- Ag3 Cu3 Sn2 [R3m, No. 160]: DFT-LDA (remark: doubtful: it includes the strain energy of another functional's geometry) formation energy per atom 0.1 eV per atom
- B6 Sr1 [Pm-3m, No. 221], uniaxial strain ∥ [110]: -1.5%: PET-OMat-S (machine-learned potential) lowest optical phonon frequency at Γ (imaginary shown as negative) 155.0 cm^-1
- Ge2 Se1 Te1, 2D sheet, -0.75% equibiaxial in-plane strain: N12-SX (remark: doubtful: it relaxed to a cell whose proportions differ from the given one's by over 8%) VBM depth below vacuum 4.2 eV
- Pb5 S1 Se4 [Immm, No. 71]: WC theoretical lowest direct band-gap energy E_dir 0.265 eV
- Ru2 Sn2 Sr1 [I4/mmm, No. 139]: GGA-PBEsol theoretical Eg 0.0 eV
- Pt3 W2 [I4/mmm, No. 139]: PET-OMAD-S (machine-learned potential) lowest optical phonon frequency at Γ (imaginary shown as negative) 63.76 cm^-1
- Al1 Ni1 [C2/m, No. 12], +3% equibiaxial strain in (001): MS-B86bl average DOS within approximately ±0.2 eV of the Fermi level 0.434 states/eV per atom
- Co4 P4 S1 Se3 [R3, No. 146], +1% equibiaxial strain in (11-20): HSE theoretical Eg 1.7 eV
- Ca2 O8 V3 [C2/m, No. 12], +1.5% equibiaxial strain in (001): r²SCAN largest atomic spin magnetic moment 0.864 Bohr magnetons, ΔE vs. the undeformed cell 1.726 meV per atom, average in-plane normal stress (+ tensile, − compressive) 0.587 GPa
- Al2 Cr1 Ni1 Rh4 [P4/mmm, No. 123]: GGA-PBEsol average DOS within approximately ±0.2 eV of the Fermi level 1.116 states/eV per atom, spin polarization around the Fermi energy -15.95 %, largest atomic spin magnetic moment 2.262 Bohr magnetons, E_MCA (positive: easy axis, negative: easy plane) -0.001 meV per atom, magnetocrystalline anisotropy constant K (K > 0 for an easy axis) -0.010 MJ/m³, atomic orbital magnetic moment (most magnetic element) 0.000 Bohr magnetons
- Al3 Ga1 Se6 [Cm, No. 8], (001) biaxial strain, ε∥ = +3%, ε⊥ = 0: HSE theoretical lowest direct band-gap energy E_dir 3.032 eV, hole effective mass (harmonic mean over directions) 0.658 mₑ, ΔE vs. the undeformed cell 9.973 meV per atom, average in-plane normal stress (+ tensile, − compressive) 1.888 GPa
- Br1 Fe1 O1 [P2/c, No. 13]: DFT-LDA net spin moment 0.0 μB per atom
- Al4 Ni1 Ru2 Ti1 [P4mm, No. 99]: PET-OMat-S (machine-learned potential) volume 14 Å³/atom
- Nb1 S2 [P-6m2, No. 187], under +4.5% shear between [11-20] and [1-100]: mBEEF average DOS within approximately ±0.4 eV of the Fermi level 0.678 states/eV per atom
- Ge1 W7 [I4/mmm, No. 139]: PET-OMat-S (machine-learned potential) lowest optical phonon frequency at Γ (imaginary shown as negative) 90.89 cm^-1
- Br6 K2 Os1 [Fm-3m, No. 225], uniaxial strain ∥ [111]: +2%: MN15-L (remark: doubtful: the cells may be in different spin or electronic states, so their differences needn't come from the stated change) largest atomic spin magnetic moment 1.775 Bohr magnetons
- In1 P1 S2 Se2 [P1, No. 1]: rev-vdW-DF2 elastic Debye temperature θD 200.4 K
- N5 Sn1 Y4 [I4/m, No. 87]: BEEF-vdW average DOS within approximately ±0.2 eV of the Fermi level 0.255 states/eV per atom
- Ba2 Cl6 Cu1 [I4/mmm, No. 139]: DFT-LDA average DOS within approximately ±0.2 eV of the Fermi level 0.313 states/eV per atom
- C2 Ta1 Ti3 Zn2 [P3m1, No. 156]: DFT-LDA (remark: doubtful: it includes the strain energy of another functional's geometry) formation energy per atom -0.5 eV per atom
- Cd6HgSe7 [R3m]: Stillinger-Weber (force field) volume 28 Å³/atom
- I3 In1, 2D sheet: r²SCAN electron band mass 1.31 mₑ
- Al1 Ir1 Li1 Nb1 [P-42m, No. 111], -0.8% equibiaxial strain in (100): r²SCAN lattice parameter c 6.024 Å, calculated density 9.043 g/cm³, average nearest-neighbor distance 2.611 Å, shortest Al–neighbor distance in the first coordination shell 2.595 Å, longest Al–neighbour distance in the first coordination sphere 3.144 Å, strain along the (100) plane normal 0.837 %
- C1 Ir2 Ni4 Sn2 [P4/mmm, No. 123]: MACE-MPA-0 (machine-learned potential) compression modulus 187 GPa
- Ge1 Hf1 O10 Zr3 [R3m, No. 160]: r²SCAN formation energy per atom -3.2 eV per atom
- Cu4 La1 Mg2 Sm1 [P-6m2, No. 187], uniaxial strain ∥ [0001]: -0.5%: optB88-vdW+U average DOS within approximately ±0.2 eV of the Fermi level 1.347 states/eV per atom, spin polarization around the Fermi energy 56.34 %, largest atomic spin magnetic moment 5.429 Bohr magnetons
- L12-ordered CoPt3, parallel spin configuration: DFT-LDA theoretical Eg 0.0 eV
- Cr1 Ni6 Si1 [P4/mmm, No. 123]: MS0 (remark: doubtful) volume 11 Å³/atom
- Cl4 H2 Si2 [P21/c, No. 14], uniaxial strain ∥ [001]: +0.5%: r²SCAN+rVV10 cell parameter a 6.986 Å, unit-cell edge length b 6.451 Å, lattice parameter c 8.346 Å, calculated density 1.834 g/cm³, average nearest-neighbor distance 1.763 Å, shortest H–neighbor distance in the first coordination shell 1.475 Å
- Mo1 O6 Ta1 V2 [R3, No. 146], +1.6% equibiaxial strain in (0001): r²SCAN average DOS within approximately ±0.2 eV of the Fermi level 0.268 states/eV per atom, spin polarization around the Fermi energy -62.30 %, largest atomic spin magnetic moment 1.855 Bohr magnetons, ΔE vs. the undeformed cell 2.467 meV per atom, average in-plane normal stress (+ tensile, − compressive) 2.766 GPa
- Ba2 Cs1 P2 Rb1 [P-4m2, No. 115]: HSE theoretical lowest direct band-gap energy E_dir 1.539 eV, Hill shear modulus 7.38 GPa, Young's modulus E in the Hill approximation 19.99 GPa, second-order elastic constant C11 33.24 GPa, second-order elastic constant C12 23.33 GPa, second-order elastic constant C13 12.31 GPa
- C20H10N4S2 [P-1, No. 2]: rVV10 formation energy per atom 0.0 eV per atom